Q: What does PBEsol give for HfAl (Cmcm, No. 63) (remark: not checked against measurements)?
A: The energy of formation of a Schottky defect per formula unit in the dilute limit is 5.17 eV, the exchange antisite (AB + BA) formation energy, defects far apart is 2.35 eV, the Hf Frenkel pair formation energy for well-separated defects is 6.88 eV and the Al Frenkel pair formation energy for well-separated defects is 5.32 eV.

Q: What does B2GP-PLYP-D3(BJ)//ωB97X-D3(BJ) give for Cl⁻ production by DEA to gas-phase YFCl2 with YFCl as the neutral fragment (remark: not checked against measurements)?
A: The minimum energy thermochemically required for the reaction at 0 K is 1.73 eV.

Q: What does rev-vdW-DF2//r2SCAN+rVV10 give for the reaction H(surface) + 1/2 Cl2(g) → Cl(surface) + 1/2 H2(g) on Si(110), with one H on each top Si atom, after replacing 2.4 H per nm² by Cl (1.25 nm² cell) (remark: r2SCAN+rVV10 missed its lab check on metals)?
A: The mean energy change of the reaction on going from zero to this coverage is -1.69 eV.

Q: What does r2SCAN give for substitutional Sc on the Cu site in theta-copper dialuminide (remark: not checked against measurements)?
A: The lowest eigenvalue of the elastic dipole tensor (positive for lattice expansion) is 3.6 eV, the intermediate eigenvalue of the elastic dipole tensor (positive for lattice expansion) is 13.4 eV and the largest eigenvalue of the defect force-dipole tensor (positive when the defect expands the lattice) is 22.1 eV.

Q: What does rev-vdW-DF2 give for the reaction cyclo[C(CC)CCHCHCHCH]* + O* → cyclo[C(CC)CCCHCHCH]* + OH* on Ru(10-15) (remark: this method missed its lab check)?
A: The activation barrier with respect to the separately adsorbed reactants is 1.79 eV.

Task: estimate the rev-vdW-DF2 result for CH3C(CH2)O* dissociation to CH3C(CH)O* + H* at the (110) surface of molybdenum (remark: not checked against measurements).
Answer: reaction energy at infinite separation of the adsorbed species -0.43 eV

Q: What does transition-state theory on ωB97M-V//r2SCAN+rVV10 give for trichloro(cyclopentadienyl)hafnium adsorbed on β-Si3N4(0001) with 6.0 OH/nm² and 6.0 NH/nm² (in-plane cell area 1.50 nm², pressure of the gas 10 Pa) (remark: not checked against measurements; includes a surface proton's move; the slab has a lower form)?
A: The log10 of the equilibrium site occupancy (fraction of sites) by the intact molecule at 250 °C, neglecting reactions is -2.8.

Task: estimate the r2SCAN on HSE06 geometries result for substitutional Cr on the Si site in alpha-quartz silica (charge -2, spin 2, about C2 symmetry, nucleus: O with 2 Si at 1.59 to 1.64 Å, 4.34 Å from the atom with the most spin, mean of 2 alike) (remark: in a test radical the isotropic part was over 25% off the all-electron value).
Answer: ¹⁷O A_iso -0.92 MHz and ¹⁷O dipolar hyperfine coupling T (A∥ = a_iso + 2T) -0.17 MHz

Q: What does r2SCAN-D4/SMD//B3LYP-D4 give for H2PO4⁻-assisted hydrolysis of the Si–O bond in SiF3-OSi(OH)3 (SiO2 cluster model) in aqueous solution (microsolvated by 3 extra waters, 1 mol/L etchant, associative route) (remark: this method missed its lab check; the change with temperature is unreliable; a lower path may exist)?
A: The decadic logarithm of the Eyring–Polanyi rate per bond in s⁻¹ at 80 °C with etchant at 1 mol dm⁻³ is 5.6 and the decadic logarithm of the Eyring–Polanyi rate per bond in s⁻¹ at 160 °C with etchant at 1 mol dm⁻³ is 7.1.

Task: estimate the r2SCAN result for an O atom (of a hydroxyl; neighbours Ga at 1.99 Å (which has 5 O), In at 2.23 Å (6 O); H at 0.992 Å; 0.99 Å from the defect) at interstitial H (charge -1; as a hydroxyl; nearest metals Ga at 2.5 Å, In at 2.6 Å, In at 2.7 Å, Ga at 2.8 Å and In at 3.1 Å) in amorphous In-Ga-Zn oxide (In:Ga:Zn = 4:1:1) (remark: not checked against measurements; a learned potential made the glass; metals trap two of the electrons, and in HSE06 such forms are almost never as stable as charge +1; includes a lasting rearrangement of the glass; without the cell's charged background, about 0.2 eV higher per unit of positive charge; with the core hole its sign may differ).
Answer: O 1s XPS binding energy shift (initial-state approximation) referenced to the mean of all O sites in the defect-free film 0.04 eV and initial-state ΔBE(O 1s) vs. the same atom without the defect 0.49 eV

Q: What does r2SCAN-D4//ωB97X-D3(BJ) give for the gas-phase dissociative electron attachment e⁻ + TiF4(NCMe) → TiF4⁻ + MeCN (NCMe: acetonitrile) (remark: not checked against measurements)?
A: The minimum energy thermochemically required for the reaction at 0 K is -0.62 eV.

Task: estimate the RPA@PBEsol//r2SCAN+rVV10 result for SiCl4 on unpassivated GaN(10-10) (coverage 1.01 × 10¹⁴ cm⁻², molecular state) (remark: not checked against measurements; at best metastable, as a reacted form is lower in r2SCAN+rVV10).
Answer: adsorption energy E_ads (negative = exothermic) -0.45 eV